Calculated properties

r²SCAN gives the (100) facet of Cu₃Ti₂TaO₈ (C2) a surface energy of 0.66 J/m2.
r2SCAN+rVV10 gives the (110) facet of Ag₃BiCl₇ (Cm) (remark: may be polar) a surface energy of 0.22 J/m2.
r²SCAN predicts that the (3-2-12) surface of V12Cu3Ga4AlN4 (R3) has a surface energy of 2.56 J/m2.
r²SCAN predicts that the (110) facet of BeSnP₂ (I4̄2d) has a surface energy of 1.00 J/m2.
r²SCAN gives the (102) facet of HfTi₂Cr₃Ge₃ (Amm2) a surface energy of 1.81 J/m2.
r²SCAN gives the (001) facet of Fe₅B₁₂N₁₂Se₅ (P1̄) a surface energy of 0.06 J/m2.
r²SCAN gives the (210) surface of KScIn2F6 (Fm-3m) (remark: perhaps lowered by a distortion) a surface energy of 0.03 J/m2.
r2SCAN+rVV10 predicts that the (101) facet of ordered Hg₀.₅Cd₀.₅Se (I4̄2d) has a surface energy of 0.46 J/m2.
r²SCAN predicts that the (001) facet of ordered Rb₃AsTe₀.₅Se₁.₅S₂ (P2₁/m) has a surface energy of 0.20 J/m2.
r²SCAN gives the (111) facet of rubidium metaphosphate (C2/c) a surface energy of 0.09 J/m2.
GGA-PBEsol predicts that the (011) surface of FeNi3GaGe3 (Pm) has a surface energy of 1.57 J/m2.
r²SCAN predicts that the (10-11) surface of Fe3RhSi4 (R3) has a surface energy of 1.89 J/m2.